Simulation summary

Crystal	Space group	System	lab value	Theory	Calculated bandgap [eV]
montroydite (HgO)	Pnma	biaxially strained by -1.6% in the (010) plane	unstrained HgO (montroydite, Pnma): band gap 1.9 eV	ωB97X	7.39
YFe2Ge2	I4/mmm	+2.25% biaxial strain in the (001) plane	unstrained YFe2Ge2 (ThCr2Si2 type, I4/mmm): band gap 0 eV (a metal, no gap)	PBEsol	0.00